Relaxed structures from a DFT study of an N vacancy near the interface of HfO2 on GaN(0001)

They can include metastable forms and reference structures, such as a clean host or a free molecule. Learned potentials proposed many of the starting structures, and made any amorphous part.

A periodic cell (Ga75H4Hf36N74O73, charge -4, net moment 1 μB), relaxed in HSE06:
262
Lattice="11.4785 0 0 -0.4415 11.47 0 0.3635 -0.1144 23.3649" pbc="T T T"
N 6.701 0.412 0.072
N 8.927 2.576 0.056
N 5.765 3.352 0.057
N 2.555 3.962 0.087
N 10.95 4.709 0.137
N 4.885 6.373 0.09
N 1.818 7.005 0.127
N 10.236 7.857 0.084
N 0.977 10.238 0.116
N 0.548 1.563 0.174
N 6.983 8.621 0.21
N 4.152 9.334 0.196
N 7.985 5.621 0.264
N 9.304 10.907 0.321
N 3.647 0.959 0.358
Ga 4.362 4.554 0.699
Ga 0.535 8.413 0.704
Ga 8.8 9.058 0.722
Ga 8.458 0.827 0.79
Ga 10.708 2.888 0.805
Ga 7.528 3.768 0.77
Ga 1.238 5.238 0.782
Ga 9.807 6.097 0.816
Ga 5.817 10.067 0.845
Ga 2.779 10.576 0.77
Ga 5.371 1.61 0.866
Ga 2.222 2.185 0.881
Ga 3.543 7.595 0.878
Ga 6.609 6.843 0.954
Ga -0.364 11.366 0.98
N 7.531 3.8 2.744
N 4.405 4.564 2.699
N 1.312 5.298 2.739
N 0.471 8.376 2.694
N 8.837 9.121 2.717
N 8.425 0.745 2.752
N 5.337 1.53 2.799
N 2.228 2.241 2.814
N 10.631 2.98 2.772
N 9.726 6.085 2.763
N 3.537 7.606 2.801
N 5.783 9.961 2.797
N 2.694 10.652 2.756
N 6.618 6.843 2.853
N 11.061 11.398 2.874
Ga 6.664 0.26 3.437
Ga 3.566 0.967 3.417
Ga 8.853 2.521 3.412
Ga 5.749 3.327 3.4
Ga 2.656 4.044 3.391
Ga 11.034 4.784 3.397
Ga 7.97 5.572 3.439
Ga 4.837 6.32 3.441
Ga 1.755 7.086 3.391
Ga 10.178 7.876 3.376
Ga 7.088 8.651 3.426
Ga 4.012 9.398 3.418
Ga 0.942 10.123 3.421
Ga 9.268 10.894 3.417
Ga 0.464 1.731 3.459
N 2.648 4.048 5.337
N 11.011 4.797 5.345
N 1.747 7.091 5.337
N 10.149 7.865 5.328
N 6.637 0.229 5.375
N 3.543 0.98 5.366
N 0.444 1.741 5.392
N 8.825 2.511 5.37
N 5.733 3.307 5.353
N 7.934 5.579 5.385
N 4.834 6.344 5.382
N 7.072 8.633 5.38
N 3.983 9.383 5.367
N 0.903 10.144 5.36
N 9.271 10.905 5.365
Ga 8.405 0.716 6.019
Ga 5.311 1.512 5.991
Ga 2.216 2.27 6.002
Ga 10.594 3.02 6.021
Ga 7.498 3.792 6.019
Ga 4.394 4.568 6.022
Ga 1.303 5.308 5.991
Ga 9.709 6.093 6.009
Ga 6.594 6.857 6.037
Ga 3.492 7.609 6.045
Ga 0.428 8.361 6.004
Ga 8.841 9.125 6.039
Ga 5.741 9.906 6.013
Ga 2.662 10.658 6.01
Ga 11.045 11.412 6.003
N 5.311 1.511 7.927
N 2.206 2.277 7.942
N 1.256 5.278 7.905
N 0.38 8.385 7.914
N 2.649 10.666 7.948
N 11.038 11.423 7.947
N 8.4 0.694 7.962
N 10.579 2.999 7.968
N 7.479 3.787 7.97
N 4.371 4.584 7.958
N 9.672 6.095 7.954
N 6.559 6.87 7.996
N 3.445 7.617 7.99
N 8.834 9.131 7.99
N 5.726 9.911 7.95
Ga 3.539 0.995 8.537
Ga 6.616 0.218 8.588
Ga 0.456 1.722 8.588
Ga 8.806 2.485 8.575
Ga 5.676 3.308 8.607
Ga 2.605 4.085 8.62
Ga 10.981 4.812 8.61
Ga 7.907 5.595 8.595
Ga 7.059 8.664 8.63
Ga 3.967 9.384 8.625
Ga 0.875 10.129 8.585
Ga 9.3 10.903 8.647
Ga 4.758 6.364 8.673
Ga 10.155 7.852 8.688
Ga 1.621 7.062 8.751
N 3.556 1.035 10.448
N 6.644 0.249 10.526
N 0.485 1.699 10.549
N 8.79 2.451 10.528
N 5.631 3.343 10.53
N 7.842 5.599 10.537
N 0.909 10.101 10.514
N 2.562 4.147 10.56
N 10.847 4.761 10.555
N 4.712 6.439 10.634
N 7.091 8.707 10.569
N 4.042 9.491 10.568
N 9.338 10.911 10.613
N 10.202 7.818 10.65
Ga 10.587 2.963 11.035
Ga 7.422 3.768 11.023
Ga 5.307 1.543 11.137
Ga 2.269 2.317 11.082
Ga 6.531 6.939 11.082
Ga 0.741 8.16 11.123
Ga 2.653 10.728 11.063
Ga 8.396 0.659 11.151
Ga 1.139 5.499 11.169
Ga 9.588 6.079 11.3
Ga 3.349 7.793 11.303
Ga 8.893 9.114 11.334
Ga 5.766 9.985 11.261
Ga 11.126 11.356 11.28
Ga 4.264 4.699 11.438
O 5.344 1.327 12.935
O 2.487 2.188 12.945
O 10.668 2.749 12.906
O 7.703 3.653 12.858
O 6.489 7.041 12.929
H 8.848 9.212 12.894
O 2.564 10.93 12.88
O 8.36 0.632 13.092
O 5.254 4.386 13.076
O 2.959 5.238 13.101
O 9.017 6.095 13.142
O 0.668 8.546 13.055
O 5.787 10.037 13.14
O 0.368 0.006 13.157
O 3.494 8.078 13.373
Hf 1.787 6.864 13.643
Hf 8.915 2.468 13.887
Hf 0.792 1.885 13.956
Hf 6.918 5.288 13.95
Hf 3.916 0.814 14.121
Hf 5.276 8.172 14.196
Hf 1.326 10.034 14.31
O 0.111 5.884 14.587
Hf 6.977 11.123 14.628
Hf 4.048 4.605 14.713
O 5.161 6.268 14.799
O 8.971 4.136 15.025
Hf 9.651 6.231 15.026
O 6.961 9.072 14.993
O 1.962 0.805 15.187
O 3.171 10.467 15.201
O 1.463 3.282 15.295
O 10.479 1.856 15.386
O 2.564 5.929 15.445
O 5.655 0.408 15.513
O 7.815 1.727 15.518
O 4.118 2.516 15.483
O 1.52 8.207 15.511
O 6.09 4.151 15.629
O 7.673 6.38 15.655
O -0.04 10.179 15.805
O 8.641 10.745 15.906
O 9.804 7.973 16.205
O 4.401 8.47 16.209
Hf 0.838 4.926 16.268
Hf 6.059 2.256 16.615
Hf 10.8 0.188 16.654
Hf 7.927 8.851 16.672
O 10.073 5.25 16.796
Hf 2.551 2.198 16.948
Hf 9.423 3.159 16.87
Hf 3.018 7.253 16.931
Hf 4.297 10.476 16.857
Hf 0.097 8.597 17.148
O 4.659 5.779 17.214
O 6.342 10.185 17.156
O 2.51 4.283 17.319
Hf 6.719 5.501 17.34
O 7.566 3.506 17.511
O 0.741 6.567 17.519
O 0.887 1.236 17.57
O 3.569 0.528 17.725
O 11.44 3.69 17.671
O 6.923 7.524 17.91
O 2.061 8.927 17.896
O 9.866 1.477 18.027
O 4.512 2.856 18.084
O 10.672 10.216 18.182
O 6.12 0.9 18.275
O 8.497 5.825 18.743
O 8.253 9.559 18.689
Hf 3.853 4.758 18.762
Hf 10.484 5.617 18.808
O 4.47 9.859 18.85
O 3.144 6.75 19
O 10.472 7.646 19.13
Hf 11.567 2.285 19.18
O 5.902 4.928 19.216
Hf 6.424 10.57 19.172
O 2.213 2.751 19.332
Hf 4.387 1.228 19.548
O 10.09 3.732 19.637
Hf 7.969 7.575 19.696
Hf 2.913 8.918 19.71
Hf 9.694 10.482 19.938
O 11.438 0.578 20.311
O 8.395 0.186 20.426
O 6.474 8.916 20.437
O 2.352 10.643 20.423
O 5.605 2.547 20.645
O 5.758 0.116 20.703
O 1.41 5.124 20.706
O 1.389 7.875 20.831
O 3.943 4.715 20.935
O 9.071 8.742 20.995
Hf 6.173 4.451 21.117
O 10.101 5.899 21.05
O 4.034 7.893 21.12
O 6.947 6.469 21.175
O 11.186 9.863 21.233
O 2.978 1.463 21.313
O 0.236 2.878 21.275
O 7.95 3.45 21.264
Hf 10.871 7.827 21.279
Hf 2.186 3.339 21.388
Hf 2.66 6.436 21.441
Hf 7.122 1.373 21.497
Hf 1.461 -0.061 21.619
Hf 10.011 3.938 21.656
Hf 5.81 8.022 22.058
H 8.236 5.745 22.641
H 3.964 0.944 22.705
H 9.764 10.799 22.676

A periodic cell (Ga150H8Hf72N149O146, charge +3), relaxed in HSE06:
525
Lattice="11.037 11.47 0 -11.92 11.47 0 0.3635 -0.1144 23.3649" pbc="T T T"
N 0.571 1.627 0.148
N -2.546 2.624 0.053
N 2.568 4.021 0.135
N -0.53 4.748 0.145
N -6.604 6.413 0.148
N 4.883 6.413 0.103
N -1.208 7.882 0.085
N -10.497 10.277 0.112
N 1.008 10.277 0.103
N -5.2 11.911 0.084
N 6.288 11.904 0.073
N -2.983 14.082 0.075
N -6.155 14.893 0.086
N 5.344 14.88 0.053
N 2.12 15.469 0.108
N -0.943 16.208 0.137
N -1.667 19.361 0.071
N 1.862 7.071 0.238
N -4.478 8.65 0.206
N 7.016 8.649 0.204
N -7.324 9.36 0.222
N 4.179 9.363 0.202
N 0.146 13.095 0.151
N 1.385 18.509 0.159
N -3.473 5.66 0.264
N -2.146 10.946 0.313
N 9.336 10.95 0.313
N -8.275 12.479 0.316
N -3.907 17.118 0.259
N 3.237 12.473 0.363
Ga 4.369 4.602 0.743
Ga 0.556 8.462 0.73
Ga -2.649 9.09 0.707
Ga 3.927 16.056 0.725
Ga 0.106 19.919 0.704
Ga -3.09 20.571 0.719
Ga -0.771 2.936 0.794
Ga -3.924 3.809 0.777
Ga 1.237 5.289 0.82
Ga -1.654 6.13 0.833
Ga -5.636 10.096 0.849
Ga 5.848 10.093 0.841
Ga -8.693 10.62 0.759
Ga 2.813 10.618 0.761
Ga -3.435 12.327 0.798
Ga 8.047 12.338 0.786
Ga -6.541 13.125 0.847
Ga -1.191 14.395 0.808
Ga -4.382 15.274 0.785
Ga 0.814 16.741 0.815
Ga -2.084 17.597 0.817
Ga 3.595 7.654 0.936
Ga 4.964 13.119 0.858
Ga -9.687 13.703 0.894
Ga 1.814 13.69 0.899
Ga -5.279 18.343 0.944
Ga 3.092 19.091 0.925
Ga -4.844 6.875 0.959
Ga -11.818 11.425 0.977
Ga -0.33 11.42 0.956
N 4.437 4.587 2.729
N 0.507 8.408 2.72
N -2.6 9.144 2.708
N -8.753 10.683 2.75
N 4.005 16.049 2.719
N 0.067 19.876 2.705
N -3.036 20.619 2.719
N -0.807 3.01 2.78
N -3.903 3.823 2.753
N 1.345 5.325 2.778
N -1.709 6.11 2.784
N -5.659 9.983 2.795
N 5.832 9.985 2.794
N 2.736 10.678 2.752
N -3.458 12.24 2.752
N 8.028 12.244 2.752
N -6.554 13.021 2.783
N 4.947 13.022 2.792
N -9.658 13.737 2.827
N 1.829 13.738 2.828
N -1.247 14.481 2.774
N -4.352 15.292 2.752
N 0.914 16.796 2.767
N -2.145 17.583 2.77
N -5.254 18.334 2.844
N 3.129 19.101 2.837
N -4.816 6.863 2.856
N 3.588 7.634 2.85
N -0.377 11.433 2.854
N -0.819 22.905 2.876
Ga -2.577 2.542 3.416
Ga 2.69 4.065 3.407
Ga -0.407 4.804 3.416
Ga -3.463 5.592 3.436
Ga 4.896 6.336 3.436
Ga 1.793 7.114 3.397
Ga -1.265 7.903 3.376
Ga -4.349 8.675 3.407
Ga 7.134 8.674 3.41
Ga -7.429 9.432 3.406
Ga 4.065 9.437 3.409
Ga -10.504 10.155 3.419
Ga 0.98 10.162 3.405
Ga -2.168 10.919 3.393
Ga 9.31 10.925 3.412
Ga -5.22 11.754 3.419
Ga 6.275 11.752 3.429
Ga -8.318 12.461 3.409
Ga 3.176 12.462 3.397
Ga 0.062 13.229 3.448
Ga -3.021 14.013 3.403
Ga -6.131 14.809 3.393
Ga 5.359 14.81 3.399
Ga 2.257 15.537 3.403
Ga -0.839 16.278 3.402
Ga -3.9 17.063 3.424
Ga 4.445 17.809 3.432
Ga 1.345 18.584 3.404
Ga -1.698 19.376 3.38
Ga 0.497 1.762 3.47
N -1.279 7.881 5.343
N -2.157 10.922 5.349
N -6.126 14.774 5.35
N 0.493 1.762 5.42
N 2.702 4.055 5.37
N -0.396 4.809 5.387
N -3.468 5.584 5.389
N 4.916 6.335 5.375
N 1.804 7.106 5.37
N -4.353 8.644 5.365
N 7.128 8.641 5.373
N -7.44 9.404 5.362
N 4.048 9.406 5.364
N 0.947 10.171 5.355
N 9.32 10.927 5.373
N -5.229 11.708 5.362
N 6.264 11.701 5.377
N -8.327 12.46 5.365
N 3.169 12.464 5.35
N 0.057 13.234 5.387
N -3.025 13.994 5.365
N 8.456 13.989 5.389
N 5.369 14.771 5.358
N 2.269 15.533 5.36
N -0.828 16.285 5.362
N -3.91 17.054 5.377
N 4.469 17.817 5.377
N 1.366 18.581 5.365
N -1.708 19.358 5.352
N 0.504 21.632 5.378
Ga 2.272 2.265 6.003
Ga 4.467 4.561 6.001
Ga 1.371 5.312 5.996
Ga -1.704 6.103 6.009
Ga -4.801 6.865 6.007
Ga 6.677 6.858 6.004
Ga 3.593 7.616 5.958
Ga 0.473 8.398 5.968
Ga -2.595 9.149 6.011
Ga 8.889 9.15 6.022
Ga -5.676 9.917 5.99
Ga 5.809 9.915 6.005
Ga -8.764 10.671 5.995
Ga 2.715 10.681 5.966
Ga -0.394 11.443 5.975
Ga 11.087 11.433 6.006
Ga -3.464 12.201 5.991
Ga 8.017 12.201 6.032
Ga -6.555 12.978 5.973
Ga 4.936 12.972 5.977
Ga 1.835 13.737 5.969
Ga -1.263 14.51 6.012
Ga -4.356 15.263 5.988
Ga 7.134 15.267 6.011
Ga 4.037 16.034 5.991
Ga 0.936 16.796 5.996
Ga -2.139 17.571 5.991
Ga 3.138 19.092 5.99
Ga 0.05 19.852 6.011
Ga -0.828 3.037 6.052
N 3.587 7.587 7.919
N 0.454 8.403 7.926
N -5.681 9.895 7.941
N -8.772 10.66 7.946
N 2.697 10.671 7.909
N -0.4 11.458 7.93
N -3.463 12.173 7.944
N 4.951 12.932 7.93
N -6.546 12.952 7.918
N 1.838 13.727 7.918
N -4.356 15.24 7.946
N 4.055 16.017 7.936
N 2.274 2.261 7.965
N -0.818 3.041 8.044
N 4.467 4.551 7.954
N 1.379 5.31 7.989
N -1.702 6.095 7.982
N 6.663 6.84 7.971
N -4.8 6.855 7.973
N -2.594 9.145 7.974
N 8.881 9.149 7.989
N 5.784 9.879 7.97
N 11.078 11.441 7.971
N 8.011 12.172 8.002
N -1.254 14.507 7.983
N 7.147 15.25 7.972
N 0.944 16.785 7.964
N -2.142 17.558 7.951
N 3.139 19.073 7.955
N 0.043 19.844 7.974
Ga 1.8 7.141 8.414
Ga 3.989 9.373 8.53
Ga 0.923 10.194 8.523
Ga -8.303 12.444 8.544
Ga 3.171 12.453 8.519
Ga -3.027 13.949 8.544
Ga 5.365 14.718 8.541
Ga 2.292 15.502 8.535
Ga -3.909 17.035 8.548
Ga 0.52 1.734 8.611
Ga 2.728 4.03 8.596
Ga -0.39 4.848 8.646
Ga -3.474 5.58 8.593
Ga 4.895 6.321 8.617
Ga -1.294 7.876 8.632
Ga -4.359 8.646 8.622
Ga 7.121 8.619 8.615
Ga -7.439 9.387 8.577
Ga -2.135 10.919 8.617
Ga 6.244 11.642 8.617
Ga -5.233 11.668 8.565
Ga 0.086 13.218 8.574
Ga 8.442 13.949 8.617
Ga -6.139 14.729 8.554
Ga -0.823 16.3 8.608
Ga 4.465 17.802 8.589
Ga 1.377 18.572 8.586
Ga -1.729 19.336 8.618
Ga 0.491 21.641 8.569
Ga 9.341 10.915 8.675
O 1.691 7.197 10.323
N 3.192 12.447 10.447
N 3.887 9.327 10.466
N -7.449 9.375 10.53
N 0.91 10.214 10.464
N -5.219 11.637 10.514
N -8.276 12.437 10.475
N -3.019 13.908 10.511
N -6.147 14.704 10.495
N 5.379 14.667 10.474
N 2.339 15.48 10.478
N -3.903 16.995 10.489
N 0.483 21.649 10.516
N 0.547 1.747 10.592
N 2.738 4.038 10.595
N -3.481 5.562 10.554
N 4.887 6.279 10.6
N -1.289 7.868 10.611
N -4.362 8.646 10.58
N 7.102 8.588 10.588
N -2.106 10.916 10.588
N 6.238 11.54 10.615
N 0.122 13.229 10.559
N 8.452 13.912 10.606
N -0.8 16.296 10.616
N 4.443 17.785 10.562
N 1.354 18.555 10.574
N -1.741 19.325 10.572
N -0.335 4.899 10.701
N 9.361 10.915 10.663
Ga -1.258 14.484 11.049
Ga -4.365 15.2 10.969
Ga -0.793 3.039 11.078
Ga 1.515 5.416 11.054
Ga 6.705 6.783 11.132
Ga -4.812 6.863 11.135
Ga 0.438 8.5 11.081
Ga 5.652 9.728 11.126
Ga -8.769 10.666 11.082
Ga 2.672 10.704 11.067
Ga -3.484 12.114 11.146
Ga -9.566 13.676 11.139
Ga 1.929 13.717 11.107
Ga 7.104 15.225 11.058
Ga 4.098 15.958 11.131
Ga 1.033 16.716 11.107
Ga 0.018 19.879 11.083
Ga -5.713 9.904 11.241
Ga -0.362 11.459 11.233
Ga -6.513 12.918 11.153
Ga 4.943 12.897 11.154
Ga -2.19 17.553 11.247
Ga 3.12 19.088 11.171
Ga 4.51 4.476 11.294
Ga -1.787 6.127 11.345
Ga 8.875 9.112 11.336
Ga -2.614 9.154 11.33
Ga 11.136 11.432 11.291
Ga 7.974 12.092 11.278
Ga 3.729 7.6 11.386
O 2.519 6.363 12.469
O 4.829 8.609 12.729
O -4.423 14.994 12.818
O -0.864 2.862 12.944
O 0.79 8.64 12.925
H -2.618 9.239 12.888
H 8.848 9.161 12.888
O -8.875 10.787 12.908
O 2.541 11 12.866
O 4.921 12.618 12.944
O -1.35 14.265 12.912
O 7.078 15.15 12.922
O 1.606 16.677 12.938
O -5.049 6.838 12.985
O -6.455 12.639 12.967
O -9.403 13.426 13.005
O 2.075 13.835 13.02
O 4.387 15.657 12.969
O -2.539 17.675 13.033
O -5.259 18.066 12.972
O 0.151 20.01 12.971
O -2.201 6.265 13.146
O -5.841 9.857 13.104
O -0.102 11.561 13.107
O -3.598 12.04 13.087
O -7.185 15.598 13.145
O 2.93 19.267 13.061
O -11.52 11.544 13.179
O 7.858 12.14 13.269
Hf -3.117 13.865 13.884
Hf 8.436 14.023 13.938
Hf 1.075 18.438 13.872
Hf 0.72 2.021 14.002
Hf 1.36 7.01 13.988
Hf 0.253 13.425 13.959
Hf -5.006 5.075 14.105
Hf -6.343 7.985 14.14
Hf -7.967 12.241 14.069
Hf -5.337 16.351 14.063
Hf 3.474 12.346 14.174
Hf -10.309 10.085 14.258
Hf 1.246 10.257 14.338
Hf 2.914 15.8 14.347
Hf 5.628 7.831 14.361
O 1.638 3.747 14.641
O -0.062 5.866 14.632
O 4.83 6.07 14.625
Hf -4.612 11.005 14.605
O 4.274 17.474 14.617
O -0.506 17.41 14.704
O 7.016 9.259 14.825
Hf 3.751 4.372 15.001
O -4.69 8.96 14.973
O -3.301 15.628 14.966
Hf -2.513 17.66 14.96
O -2.71 4.171 15.113
Hf -2.061 6.128 15.082
Hf 7.163 11.347 15.087
O 1.395 12.274 15.131
O 3.114 10.541 15.193
O 1.018 14.865 15.212
O -8.664 10.675 15.328
O -1.529 13.375 15.339
O -1.072 1.937 15.351
O 2.487 6.028 15.375
O 1.501 8.357 15.436
O 1.961 17.344 15.422
O 1.005 19.702 15.444
O -6.346 11.73 15.533
O -4.209 13.175 15.529
O 3.5 14.035 15.492
O -4.6 17.871 15.507
O -4.043 6.397 15.64
O 5.17 12.005 15.585
O -10.512 12.546 15.609
O -7.987 13.742 15.582
O 7.423 13.287 15.744
O -0.185 10.156 15.769
O -6.16 15.485 15.75
O 5.584 15.585 15.815
O -0.57 21.59 15.782
O -2.969 10.666 15.862
O -7.269 8.402 16.015
O 4.424 8.449 16.071
O 8.778 10.829 16.094
Hf 0.823 4.8 16.245
O -2.22 19.4 16.169
O -1.762 7.837 16.337
Hf 0.229 16.388 16.34
Hf -1.269 11.632 16.641
Hf -3.713 8.746 16.677
Hf 7.972 8.927 16.676
Hf 10.717 11.795 16.718
O -1.261 4.994 16.842
Hf 4.277 10.484 16.823
Hf -5.97 13.57 16.758
Hf 5.498 13.776 16.806
O -2.033 16.678 16.764
Hf 3.041 7.244 16.946
Hf -7.337 10.33 16.858
Hf -2.66 14.587 16.857
Hf -2.146 3.055 16.994
O 2.713 4.209 16.982
O 6.377 10.304 17.02
Hf 2.516 18.585 16.981
O -5.262 10.099 17.146
Hf 2.04 13.675 17.099
O 4.634 5.863 17.243
Hf 0.034 8.614 17.193
Hf -9.423 13.552 17.213
Hf -0.427 20.043 17.164
O 0.377 3.143 17.266
O 4.163 17.318 17.292
Hf -4.848 5.49 17.427
O 0.757 6.508 17.37
O 1.941 15.8 17.405
O 0.325 12.709 17.502
O -4.494 14.954 17.507
Hf -5.269 16.977 17.451
O 0.251 18.048 17.496
O 3.101 11.987 17.726
O 7.075 14.961 17.678
O -0.641 15.128 17.658
O 2.066 8.907 17.847
O -8.28 11.922 17.822
O 1.633 20.363 17.849
O 6.974 7.555 17.86
O -4.742 7.518 17.971
O -2.194 12.931 17.982
O 1.099 0.91 18.126
O -0.88 10.238 18.144
O 9.527 12.902 18.066
O -7.522 14.219 18.224
O 3.953 14.305 18.166
O -1.197 21.653 18.182
O 5.645 12.358 18.345
O -5.714 12.363 18.384
O -2.978 5.999 18.622
O 8.249 9.588 18.645
Hf -1.045 5.811 18.748
O -3.279 9.491 18.671
Hf 3.771 4.713 18.797
O 4.506 9.791 18.758
Hf 3.354 16.233 18.827
Hf -1.599 17.031 18.822
O -3.567 17.234 18.796
O -7.04 9.801 18.858
O 3.045 6.706 18.972
O -0.64 7.768 19.102
O 2.616 18.194 19.05
O -1.584 19.075 19.071
Hf 0.117 2.315 19.241
Hf -5.074 10.513 19.155
Hf 6.431 10.574 19.159
Hf -0.468 13.714 19.192
O -6.13 16.337 19.237
O 2.058 3.289 19.319
O 1.587 14.148 19.324
O 5.415 16.36 19.258
O -1.286 3.843 19.351
Hf -8.621 8.899 19.734
Hf 2.916 8.899 19.692
Hf -7.519 12.512 19.714
Hf 3.884 12.561 19.663
O -1.923 15.176 19.665
Hf -3.937 19.08 19.701
Hf -3.695 7.569 19.787
Hf -1.807 10.409 19.94
Hf 9.725 10.53 19.907
O 2.434 10.722 20.326
O -0.489 11.989 20.285
O 6.518 8.927 20.419
O -3.498 11.583 20.43
O 7.924 11.65 20.373
O -0.149 0.66 20.468
O -5.051 8.927 20.512
O -8.988 10.693 20.493
O 5.312 11.491 20.732
O 5.141 13.934 20.696
O -6.123 11.48 20.772
O -6.341 13.931 20.754
O 0.954 16.554 20.764
O 0.92 19.308 20.84
O -1.428 5.94 20.919
O -2.362 8.618 20.909
O 3.883 4.733 20.962
O 4.115 7.914 21.036
O 1.517 7.996 20.959
O 3.48 16.147 20.963
O -1.856 17.381 21.021
O -2.826 20.276 20.978
O 1.322 5.327 21.101
O -7.484 7.885 21.127
O -9.085 13.055 21.116
O -0.645 21.329 21.106
O 0.15 2.982 21.243
O -4.623 6.428 21.221
O 7.537 14.905 21.192
Hf 5.691 15.843 21.167
Hf -5.774 15.858 21.166
O -4.993 17.929 21.165
Hf -0.506 7.804 21.289
O -0.299 9.838 21.251
O 2.531 12.953 21.316
O -0.314 14.307 21.281
O -4.002 14.886 21.279
Hf -1.069 19.304 21.277
Hf 2.116 3.485 21.471
Hf -4.749 12.784 21.497
Hf 6.691 12.794 21.486
Hf 1.628 14.777 21.46
Hf 2.204 17.878 21.481
Hf -1.501 4.008 21.59
Hf 2.753 6.515 21.606
Hf -10.459 11.425 21.608
Hf 1.04 11.376 21.579
Hf -1.953 15.412 21.689
Hf 5.848 8.033 22.049
Hf -5.748 8.032 22.139
H -3.243 5.79 22.644
H -3.668 17.245 22.637
H -1.692 10.856 22.669
H 9.782 10.86 22.667
H -7.937 12.466 22.668
H 3.543 12.466 22.713
